- amorphous SiO2 surface with an OH density of 4.1 nm⁻², reaction O-H* + Ru(EtCp)2 → O-Ru(EtCp)* + EtCpH (Ru(EtCp)2 = bis(ethylcyclopentadienyl)ruthenium) at a full inhibitor layer of (dimethylamino)trimethylsilane (bound by SiMe3(NMe2) + H* → SiC3H9* + C2H7N; 2.8 per nm²), less one molecule per cell,, at a gas pressure of 10 Pa, in a 1.45 nm² simulation cell: transition-state theory on r²SCAN+rVV10 (remark: not checked against measurements; one patch of a glass that a learned potential made; the slab has a lower form; with estimated vibrations) Arrhenius activation energy referenced to the adsorbed state at 250 °C 2.45 eV, log10 of the forward prefactor in s⁻¹ at 250 °C, with the adsorbed state as the initial state 11.1, decadic logarithm of the rate coefficient in s⁻¹ for reaction out of the adsorbed state at 250 °C -12.5, log10(k_rev/s⁻¹) at 250 °C 2.8, Arrhenius activation energy for desorption of the gaseous product at 250 °C 1.32 eV, log10 of the product desorption prefactor in s⁻¹ (250 °C) 17.7
- +2 charge state of the peroxide created when holes self-trap in amorphous InGaZnO4, on atoms within a few Å of an O site at the VBM, initially bonded to Ga (1.79 Å), Zn (1.90 Å) and Zn (2.05 Å): DFT (r2SCAN) (remark: a learned potential made the glass; not checked against measurements, and a related check on crystals missed; a single hole may be bound too weakly; one site in one model; the holes would rather be in the valence band) effective electron–electron correlation energy U 0.23 eV